Calculated properties

The reaction O-H* + HfCl4 → O-HfCl3* + HCl at a full inhibitor layer of 2,2,6,6-tetramethyl-3,5-heptanedione (enol) (bound by Hthd + OH* → C11H19O2* + H2O; 1.4 per nm²), less one molecule per cell, on amorphous SiO<sub>2</sub> with 4.1 OH/nm² (1.45 nm² of surface per supercell) was studied in r2SCAN+rVV10 (remark: one patch of a glass that a learned potential made; the slab has a lower form), where its Bader atomic charge of the O atom taking part in the reaction, at the transition state equals -1.48 e, its Bader atomic charge of the H atom taking part in the reaction, at the transition state equals 0.47 e, its Bader atomic charge of the Hf atom taking part in the reaction, at the transition state equals 2.55 e and its Bader atomic charge of the Cl atom taking part in the reaction, at the transition state equals -0.52 e.